BaPO2I in No. 63 was studied in DFT (PBEsol), where its mass per unit volume equals 4.895 g/cm^3, its average nearest-neighbor distance ⟨d_NN⟩ equals 2.320 Å, its a-axis length equals 5.800 Å, its b-axis length equals 15.47 Å, its unit cell dimension c equals 4.947 Å and its average distance from the P site to its 4 nearest neighbors equals 1.804 Å. Within DFT (PBE), AgCuAl2 intermetallic in No. 44 is found to have a mass per unit volume of 6.088 g/cm^3, an average nearest-neighbor distance ⟨d_NN⟩ of 2.661 Å, an a-axis length of 2.900 Å, a b-axis length of 8.529 Å, a unit cell dimension c of 4.971 Å and an average distance from the Ag site to its 12 nearest neighbors of 2.805 Å. KInClBr in No. 38 was studied in rev-vdW-DF2, where its mass per unit volume equals 3.571 g/cm^3, its average nearest-neighbor distance ⟨d_NN⟩ equals 3.068 Å, its a-axis length equals 4.916 Å, its b-axis length equals 4.196 Å, its unit cell dimension c equals 12.14 Å and its average distance from the K site to its 3 nearest neighbors equals 3.227 Å. Within DFT (PBEsol), Ni5Cu3Al4 intermetallic in No. 156 is found to have a mass per unit volume of 7.088 g/cm^3, an average nearest-neighbor distance ⟨d_NN⟩ of 2.433 Å, an a-axis length of 4.013 Å, a unit cell dimension c of 9.944 Å and an average distance from the Al site to its 14 nearest neighbors of 2.638 Å. Within DFT (PBEsol), Pt3Cu in Cmmm is found to have a mass per unit volume of 18.95 g/cm^3, an average nearest-neighbor distance ⟨d_NN⟩ of 2.709 Å, an a-axis length of 5.419 Å, a b-axis length of 7.686 Å, a unit cell dimension c of 2.730 Å and an average distance from the Cu site to its 12 nearest neighbors of 2.719 Å. In the lab, unstrained SnSe (Pnma) shows a density of 6.179 g/cm³. Within DFT (PBEsol), rock-salt SnSe in Fm-3m (-0.75% uniaxial strain along [001]) is found to have a mass per unit volume of 6.313 g/cm^3, an average nearest-neighbor distance ⟨d_NN⟩ of 2.947 Å, a shortest Sn–X distance (X in the first shell) of 2.947 Å, a first-shell Sn bond distance (max.) of 2.970 Å and an average transverse strain of 0.053 %. Hg6S5Se in P3m1 was studied in DFT (PBEsol), where its mass per unit volume equals 7.652 g/cm^3, its average nearest-neighbor distance ⟨d_NN⟩ equals 2.557 Å, its a-axis length equals 4.193 Å, its unit cell dimension c equals 20.57 Å and its average distance from the Hg site to its 4 nearest neighbors equals 2.569 Å. Within DFT (PBEsol), ordered In0.5Al0.5N in No. 160 is found to have a mass per unit volume of 5.468 g/cm^3, an average nearest-neighbor distance ⟨d_NN⟩ of 1.951 Å, an a-axis length of 3.301 Å, a unit cell dimension c of 16.39 Å and an average distance from the Al site to its 4 nearest neighbors of 1.953 Å. In6AsPO8 in No. 195 was studied in DFT (PBEsol), where its mass per unit volume equals 5.457 g/cm^3, its average nearest-neighbor distance ⟨d_NN⟩ equals 1.998 Å, its a-axis length equals 6.548 Å and its average distance from the In site to its 4 nearest neighbors equals 2.604 Å. SrCaCd4As4 (strontium calcium cadmium arsenide) in No. 12 was studied in DFT (r2SCAN), where its mass per unit volume equals 5.809 g/cm^3, its average nearest-neighbor distance ⟨d_NN⟩ equals 2.791 Å, its a-axis length equals 16.55 Å, its b-axis length equals 4.447 Å, its unit cell dimension c equals 7.693 Å and its β (conventional cell) equals 117.7 degrees. HfSnTe4 (hafnium tin telluride) in No. 115 was studied in DFT (PBEsol), where its mass per unit volume equals 7.332 g/cm^3, its average nearest-neighbor distance ⟨d_NN⟩ equals 2.906 Å, its a-axis length equals 4.922 Å, its unit cell dimension c equals 7.548 Å and its average distance from the Te site to its 2 nearest neighbors equals 2.906 Å. Ta2Mo3CN4 in No. 156 was studied in DFT (PBE), where its mass per unit volume equals 11.27 g/cm^3, its average nearest-neighbor distance ⟨d_NN⟩ equals 2.198 Å, its a-axis length equals 2.924 Å, its unit cell dimension c equals 14.29 Å and its average distance from the Mo site to its 6 nearest neighbors equals 2.198 Å. TaAl in P4/mmm was studied in DFT (PBEsol), where its mass per unit volume equals 10.57 g/cm^3, its average nearest-neighbor distance ⟨d_NN⟩ equals 2.801 Å, its a-axis length equals 2.801 Å, its unit cell dimension c equals 4.165 Å and its average distance from the Ta site to its 12 nearest neighbors equals 2.850 Å. ZrSiCSn in No. 31 was studied in DFT (PBEsol), where its mass per unit volume equals 6.225 g/cm^3, its average nearest-neighbor distance ⟨d_NN⟩ equals 2.234 Å, its a-axis length equals 3.214 Å, its b-axis length equals 9.320 Å, its unit cell dimension c equals 4.453 Å and its average first-shell bond length around the Zr site equals 2.963 Å. Within DFT (r2SCAN), Hf3CN2 in No. 63 is found to have a mass per unit volume of 13.39 g/cm^3, an average nearest-neighbor distance ⟨d_NN⟩ of 2.264 Å, an a-axis length of 4.561 Å, a b-axis length of 13.72 Å and a unit cell dimension c of 4.559 Å. Pb2SSe in P-1 (P-1 order) was studied in DFT-LDA, where its mass per unit volume equals 8.279 g/cm^3, its average nearest-neighbor distance ⟨d_NN⟩ equals 2.952 Å, its a-axis length equals 7.291 Å, its b-axis length equals 8.414 Å and its unit cell dimension c equals 8.414 Å.